First-principles data

amorphous InGaZnO4 with a low mass density of 4.75 g cm⁻³, O atom (neighbours In at 2.09 Å (which has 5 O), In at 2.12 Å (5 O), In at 2.15 Å (4 O); 2.46 Å from the defect) at an O vacancy (charge 0; the missing O was bonded to 3 In; nearest metals In at 1.7 Å, In at 1.9 Å, In at 2.0 Å, Zn at 3.1 Å and Zn at 3.4 Å) by r2SCAN with half a core hole (remark: such values missed their lab check; a learned potential made the glass) → shift of the onset of the O K-edge absorption (relative to the same atom without the defect) -0.38 eV, shift of the centroid of the O K-edge absorption (relative to the same atom without the defect) -0.20 eV